Simulation summary

[HSE06 + spin-orbit coupling] Ni2In-type CaH2 [#194], hole-type charge carriers: highest power factor normalised by the relaxation time at room temperature = 4.6 ×10¹⁰ W/(m K² s), highest power factor normalised by the relaxation time at 600 K = 11 ×10¹⁰ W/(m K² s), highest power factor normalised by the relaxation time at 900 K = 19 ×10¹⁰ W/(m K² s)
[r2SCAN + spin-orbit coupling] alpha-Li3N, hole-type charge carriers: highest power factor normalised by the relaxation time at room temperature = 14 ×10¹⁰ W/(m K² s), highest power factor normalised by the relaxation time at 600 K = 42 ×10¹⁰ W/(m K² s), highest power factor normalised by the relaxation time at 900 K = 69 ×10¹⁰ W/(m K² s)
[r2SCAN + spin-orbit coupling] kesterite-type Cu2MgSnSe4, hole-type charge carriers (remark: The undoped crystal's own electrons and holes change the coefficient by 10 μV/K or more up to 10¹⁸ per cm³ at 300 K, up to 10¹⁹ at 600 K and up to 10²⁰ at 900 K, and the second set's often at heavier doping and lower temperature too. Those values, of which some even have their sign reversed, hang on the gap, and on giving electrons and holes the same relaxation time. r2SCAN usually makes a gap too narrow. HSE06 gives these bands a gap of 0.93 eV): highest power factor normalised by the relaxation time at room temperature = 16 ×10¹⁰ W/(m K² s), highest power factor normalised by the relaxation time at 600 K = 44 ×10¹⁰ W/(m K² s), highest power factor normalised by the relaxation time at 900 K = 64 ×10¹⁰ W/(m K² s)
[r2SCAN + spin-orbit coupling] bridgmanite (MgSiO3), electrons in the conduction band: highest power factor normalised by the relaxation time at room temperature = 2.7 ×10¹⁰ W/(m K² s), highest power factor normalised by the relaxation time at 600 K = 7.6 ×10¹⁰ W/(m K² s), highest power factor normalised by the relaxation time at 900 K = 14 ×10¹⁰ W/(m K² s)
[r2SCAN + spin-orbit coupling] Mo2Sb2O11 [#166], hole-type charge carriers: highest power factor normalised by the relaxation time at room temperature = 19 ×10¹⁰ W/(m K² s), highest power factor normalised by the relaxation time at 600 K = 31 ×10¹⁰ W/(m K² s), highest power factor normalised by the relaxation time at 900 K = 35 ×10¹⁰ W/(m K² s)
[HSE06 + spin-orbit coupling] NaBaBi [#189], hole-type charge carriers: maximum S²σ/τ at room temperature for abs(S) ≥ 100 μV/K = 2.7 ×10¹⁰ W/(m K² s)
[HSE06 + spin-orbit coupling] Cu3TaSe3S [#160], electrons in the conduction band: highest power factor normalised by the relaxation time at room temperature = 16 ×10¹⁰ W/(m K² s), highest power factor normalised by the relaxation time at 600 K = 32 ×10¹⁰ W/(m K² s), highest power factor normalised by the relaxation time at 900 K = 38 ×10¹⁰ W/(m K² s)
[HSE06 + spin-orbit coupling] Ag2HgGeTeSe3 [#8], electrons in the conduction band: maximum S²σ/τ at room temperature for abs(S) ≥ 100 μV/K = 0.88 ×10¹⁰ W/(m K² s), maximum S²σ/τ at 600 K for abs(S) ≥ 100 μV/K = 3.0 ×10¹⁰ W/(m K² s), maximum S²σ/τ at 900 K for abs(S) ≥ 100 μV/K = 7.9 ×10¹⁰ W/(m K² s)